DFT results

We ran LC-ωPBE-D3(BJ)/SMD//B3LYP-D4 on the aqueous cleavage of the Ga-O bond of Ga(OH)2(H2O)-OSn(OH)3 (a cluster model of an oxide of In, Ga, Zn or Sn, such as IGZO or ITO) by oxalic acid (3 further explicit waters, etchant at 1 mol/L, a path on which the metal first binds the new group) (remark: this method missed its lab check; the metal has fewer neighbors than in many solids, so may react far more easily than its film; the metal may hold too few waters; ωB97M-V's barriers on metals are below measured ones; forms with a further bridge, which can be much lower, were left out) and found that its Gibbs energy barrier at 25 °C (largest rise from the reactants or any minimum reached first) is 62.8 kJ/mol and its log10 of the Eyring rate per bond in s⁻¹ (25 °C, 1 mol/L of etchant) is 1.8.
We ran ωB97M-V/SMD//B3LYP-D4 on Si cluster model SiH₂(SiH₃)-H undergoing Si-H oxidation by peroxyacetic acid in water (3 further explicit waters, etchant at 1 mol/L, multistep oxidation) (remark: this method missed its lab check) and found that its Gibbs energy barrier at 25 °C (largest rise from the reactants or any minimum reached first) is 143.2 kJ/mol, its log10 of the Eyring rate per bond in s⁻¹ (25 °C, 1 mol/L of etchant) is -12.3 and its log10 of the second-order Eyring rate constant per bond in L mol⁻¹ s⁻¹ (25 °C, dilute limit) is -12.3.
We ran PBE0-D3(BJ)/SMD//B3LYP-D4 on the aqueous cleavage of the Si-Si bond of Si(SiH3)2(OH)-SiH3 (a cluster model of silicon) by HF (3 further explicit waters, etchant at 1 mol/L, associative path) (remark: this method missed its lab check) and found that its Gibbs energy barrier at 25 °C (largest rise from the reactants or any minimum reached first) is 97.1 kJ/mol and its log10 of the Eyring rate per bond in s⁻¹ (25 °C, 1 mol/L of etchant) is -4.2.
When SiH(SiH₃)₂-SiH₃ + HO₂⁻ (aqueous Si–Si cleavage, O–O bond retained, Si cluster model) (3 further explicit waters, etchant at 1 mol/L, associative path) is calculated with DLPNO-CCSD(T)/CBS//B3LYP-D4 plus ωB97M-V/SMD solvation (remark: this method missed its lab check), the Gibbs energy barrier at 25 °C (largest rise from the reactants or any minimum reached first) is 91.1 kJ/mol and the log10 of the Eyring rate per bond in s⁻¹ (25 °C, 1 mol/L of etchant) is -3.2.
We ran ωB97M-V/SMD//B3LYP-D4 on Si-N bond breaking by aqueous N(CH₃)₄⁺/OH⁻ etchant in the Si nitride model cluster Si(NHSiH₃)₂(OH)-NHSiH₃ (3 further explicit waters, etchant at 1 mol/L, its parts already together, associative path) (remark: this method missed its lab check; ωB97M-V's Si-N barriers are far below those from measured etch rates) and found that its Gibbs energy barrier at 25 °C (largest rise from the reactants or any minimum reached first) is 60.7 kJ/mol and its log10 of the Eyring rate per bond in s⁻¹ (25 °C, 1 mol/L of preassociated etchant) is 2.2.
When the Al–N bond-breaking reaction of the AlN model cluster Al(OH)₂(H₂O)-NHAl(OH)₂(H₂O) with AcOH in water (3 further explicit waters, etchant at 1 mol/L, a path on which the metal first binds the new group) is calculated with r2SCAN-D4/SMD//B3LYP-D4 (remark: this method missed its lab check; the metal has fewer neighbors than in many solids, so may react far more easily than its film; the metal may hold too few waters; ωB97M-V's barriers on metals are below measured ones; forms with a further bridge, which can be much lower, were left out), the Gibbs energy barrier at 25 °C (largest rise from the reactants or any minimum reached first) is 47.5 kJ/mol and the log10 of the Eyring rate per bond in s⁻¹ (25 °C, 1 mol/L of etchant) is 4.5.
When the reaction Si(SiH₃)(OH)F-SiH₃ + HF₂⁻ (Si-Si cleavage, aqueous, Si cluster model) (3 further explicit waters, etchant at 1 mol/L, associative path) is calculated with LC-ωPBE-D3(BJ)/SMD//B3LYP-D4 (remark: this method missed its lab check), the Gibbs energy barrier at 25 °C (largest rise from the reactants or any minimum reached first) is 74.9 kJ/mol and the log10 of the Eyring rate per bond in s⁻¹ (25 °C, 1 mol/L of etchant) is -0.3.
We ran ωB97M-V/SMD//B3LYP-D4 on the aqueous cleavage of the Si-O bond of Si(OSiH3)(OH)2-OSiH3 (a cluster model of SiO2) by H2PO4⁻ (3 further explicit waters, etchant at 1 mol/L, associative path) (remark: this method missed its lab check) and found that its Gibbs energy barrier at 25 °C (largest rise from the reactants or any minimum reached first) is 56.0 kJ/mol, its log10 of the Eyring rate per bond in s⁻¹ (25 °C, 1 mol/L of etchant) is 3.0 and its log10 of the second-order Eyring rate constant per bond in L mol⁻¹ s⁻¹ (25 °C, dilute limit) is 3.0.